Calculated properties

With HSE06 hybrid DFT, we obtain for chalcopyrite AgAlS2 (space group I-42d) an energy of formation of -0.91 eV/atom.